CuAl2AsS2 (space group I-4m2) / DFT (PBEsol) / lowest zone-center optical phonon frequency (negative if imaginary): 74.05 cm^-1
Cs₂SrS₂O₈ (space group R-3m) / MACE-MPA-0 (machine-learned potential) / lowest zone-center optical phonon frequency (negative if imaginary): -79.39 cm^-1
TiFe₂Co₂Au (space group Imm2), +2% equibiaxial strain in (001), other strain components zero / DFT (PBEsol) (remark: doubtful) / lowest zone-center optical phonon frequency (negative if imaginary): 117.8 cm^-1
K₂MoCl₄Br₂ (space group I4/mmm) / DFT (r2SCAN) / lowest zone-center optical phonon frequency (negative if imaginary): -50.72 cm^-1
ordered Mg₀.₆Zn₀.₄O (space group C2/m), (010) in-plane biaxial strain of +1.5% / DFT (PBEsol) / lowest zone-center optical phonon frequency (negative if imaginary): 128.9 cm^-1
AgZn₂InSe₄ (space group I-42m), (001) in-plane biaxial strain of -4.5% / PET-OMat-S+D3(BJ) (machine-learned potential) / lowest zone-center optical phonon frequency (negative if imaginary): 33.60 cm^-1
ordered Cd₂PbSe₁.₅S₀.₅Te (space group C2) / hybrid DFT (HSE06) / lowest zone-center optical phonon frequency (negative if imaginary): 21.93 cm^-1
ordered GaP₀.₂₅As₀.₂₅Sb₀.₅ (space group Pmm2), uniaxial ε_[010] = +1.5%, ε_⊥ = 0 / DFT (r2SCAN) / lowest zone-center optical phonon frequency (negative if imaginary): 59.66 cm^-1
Zr4CdSiC2 (space group P-6m2) / DFT (PBEsol) / lowest zone-center optical phonon frequency (negative if imaginary): 63.77 cm^-1
LiLa₂FeO₆ (space group R-3) / hybrid DFT (HSE06) (remark: not the ground state) / lowest zone-center optical phonon frequency (negative if imaginary): 55.42 cm^-1
CoPt₃ (space group R-3m) / EAM (force field) / lowest zone-center optical phonon frequency (negative if imaginary): 56.51 cm^-1
ordered GeS₁.₅Te₀.₅ (space group Pm), at the lattice parameters of Hf₂S₃Te / r²SCAN+D3(BJ) / lowest zone-center optical phonon frequency (negative if imaginary): 62.44 cm^-1
black phosphorus (P), -2.25% uniaxial strain parallel to [100] / HSE06+D3(BJ) / lowest zone-center optical phonon frequency (negative if imaginary): 91.41 cm^-1
Fr₂CuAgO₄ (space group Amm2), +1% uniaxial strain parallel to [100] / DFT (PBEsol) / lowest zone-center optical phonon frequency (negative if imaginary): 42.36 cm^-1
Zr₄CN (space group Cmmm), +2% equibiaxial strain in (010), other strain components zero / DFT (PBEsol) / lowest zone-center optical phonon frequency (negative if imaginary): 66.96 cm^-1
In3AlPAs3 (space group Pmm2) / DFT (PBEsol) / lowest zone-center optical phonon frequency (negative if imaginary): 44.85 cm^-1
Ge₅SnS₅Te (space group P3m1), -3.6% equibiaxial strain in (0001), other strain components zero / rVV10 / lowest zone-center optical phonon frequency (negative if imaginary): 22.32 cm^-1
ordered ZnSe₀.₅Te₀.₅ (space group I-42d) / Stillinger-Weber (force field) / lowest zone-center optical phonon frequency (negative if imaginary): 102.7 cm^-1
Sr₂AgGa (space group P4/mmm) / MACE-MPA-0 (machine-learned potential) / lowest zone-center optical phonon frequency (negative if imaginary): 49.13 cm^-1
GaAl₂P₃ (space group I-4m2) / DFT (r2SCAN) / lowest zone-center optical phonon frequency (negative if imaginary): 104.3 cm^-1 / lattice thermal conductivity at room temperature, averaged over x, y and z: 46.91 W/m·K / phonon thermal conductivity perpendicular to the c-axis at room temperature: 52.99 W/m·K / lattice thermal conductivity (κ_xx + κ_yy + κ_zz)/3 at room temperature with one isotope per element: 48.05 W/m·K
Ti₂CoAl₃ (space group P4/mmm) / DFT (PBEsol) / lowest zone-center optical phonon frequency (negative if imaginary): 146.1 cm^-1
MgY₂Ir₂ (space group Immm), at 1.5 GPa / hybrid DFT (HSE06) / lowest zone-center optical phonon frequency (negative if imaginary): 97.80 cm^-1
Fe₇Ni (space group Im-3m) / EAM (force field) / lowest zone-center optical phonon frequency (negative if imaginary): 106.3 cm^-1
InGaSe₂Te (space group Cm), (001) in-plane biaxial strain of -1.5% / rVV10 / lowest zone-center optical phonon frequency (negative if imaginary): 10.55 cm^-1
ordered Hg₀.₇₅Zn₀.₂₅Se₀.₅Te₀.₅ (space group Amm2) / DFT (PBEsol) / lowest zone-center optical phonon frequency (negative if imaginary): 15.89 cm^-1
KY2BiO6 (space group R3), at 8 GPa / DFT (PBEsol) / lowest zone-center optical phonon frequency (negative if imaginary): 110.5 cm^-1 / one-third of the trace of the high-frequency dielectric tensor: 4.405 / mean long-wavelength refractive index: 2.099 / birefringence Δn (n_e − n_o): -0.074
BaCdCu₂Zn (space group I-4m2), at the lattice parameters of BaCdAu₂Zn / DFT (r2SCAN) / lowest zone-center optical phonon frequency (negative if imaginary): 57.18 cm^-1
FeRuB₂ (space group Imm2) / DFT (PBEsol) / lowest zone-center optical phonon frequency (negative if imaginary): 227.1 cm^-1
YRu6P4 (space group P-6m2) / PET-OMAD-S (machine-learned potential) / lowest zone-center optical phonon frequency (negative if imaginary): 78.33 cm^-1
ordered Sn₀.₅Ge₀.₂Si₀.₃ (space group Imm2), -2.4% equibiaxial strain in (100), other strain components zero / DFT (PBEsol) / lowest zone-center optical phonon frequency (negative if imaginary): 17.28 cm^-1
ordered Hf₀.₅Ti₀.₅Se₂ (space group P2/m), +2% equibiaxial strain in (100), other strain components zero / rVV10 / lowest zone-center optical phonon frequency (negative if imaginary): -89.48 cm^-1
Mg2Ta2O7 (space group C2/m) / DFT (r2SCAN) / lowest zone-center optical phonon frequency (negative if imaginary): 27.25 cm^-1